Computed values

With DFT-r2SCAN, we obtain for the H interstitial in fluorite-type nickel disilicide a change of the cell's net moment with one H atom added of 0.00 μB.

Calculations on a neutral missing Ca atom in CaAg<sub>2</sub>Te<sub>2</sub> in #164 (Ca-rich) with r²SCAN+rVV10 yield a formation energy of 4.39 eV.

Calculations on germanium oxide in #12 with DFT-r2SCAN yield a bulk modulus of 84 GPa. As measured, GeO2 (rutile type, P42/mnm) has a bulk modulus of 250 GPa.

Calculations on Li<sub>2</sub>CdAl<sub>4</sub>Te<sub>8</sub> in #5 with derived from HSE06, and from the study of doping limits (r²SCAN+rVV10, against HSE06's band edges) yield a span between the two doping limits of 0.79 eV.

With DFT-HSE06, we obtain for BiGaO<sub>4</sub> in #13 a computed least direct gap of 1.18 eV.

With DFT-HSE06, we obtain for Bi<sub>7</sub>As<sub>9</sub>O<sub>24</sub> in #1 a computed band gap with spin-orbit coupling of 3.45 eV.

With r²SCAN+rVV10, we obtain for CH3NH3InGe2Cl6 in P1 a bulk modulus of 13 GPa.

With DFT-HSE06, we obtain for RbHgF<sub>3</sub> in #62 a computed least direct gap of 4.05 eV, a density of 6.08 g/cm³ and an energy above competing phases of 25 meV/atom.

Calculations on NaLa(CN2)2 in I422 with r²SCAN+U ΔSCF yield a Stokes shift of Ce³⁺ of 0.16 eV.

With DFT-r2SCAN, we obtain for NaMgCuSi in #31 a density of 2.82 g/cm³, an energy above competing phases of 200 meV/atom, a cohesive energy of 2.80 eV/atom and a states at Fermi level of 0.25 per eV per atom.

Calculations on Ca<sub>2</sub>Zn<sub>2</sub>As<sub>2</sub>S in #166 with r²SCAN+rVV10 yield a shear modulus of 42 GPa and a Young's modulus of 105 GPa.

Calculations on (H<sub>3</sub>O)PbFe<sub>5</sub>(HSO<sub>4</sub>)<sub>6</sub>(SO<sub>4</sub>)<sub>6</sub> in #1 with r²SCAN+U+rVV10 yield a formation energy of -1.46 eV/atom.

Calculations on RbZrAsSe in #160 with DFT-r2SCAN yield a density of 4.96 g/cm³, an energy above competing phases of 75 meV/atom and a cohesive energy of 4.25 eV/atom.

With r²SCAN+rVV10, we obtain for ScZrBi<sub>2</sub> in #164 a formation energy of -0.66 eV/atom.

Calculations on K<sub>3</sub>Y<sub>3</sub>AgMgGaSe<sub>3</sub>S<sub>6</sub> in #1 with DFT-r2SCAN yield a volume of 25.9 Å³/atom.

With DFT-PBEsol, we obtain for Pd2PtAl6 in Immm a shear modulus of 38 GPa and a Young's modulus of 103 GPa.